Compound & Symmetry & Theory & Shear modulus μ [GPa] & Elastic modulus (E) [GPa] \\
\hline
LiSb4Se4S4 & F-43m & r²SCAN+rVV10 & 12 & 33 \\